{"compound": "Bi2CaHg2Na2", "space_group": "R-3m, #166", "system": "+2% biaxial strain in the (0001) plane, other dimensions held", "method": "TM", "N(E) within ~0.2 eV of E_F [states/eV per atom]": 0.352}
{"compound": "ordered Ga0.8Al0.2P", "space_group": "R3m, #160", "method": "PET-OMAD-S+D3(BJ) (machine-learned potential)", "cell volume per atom [Å^3/atom]": 19.6}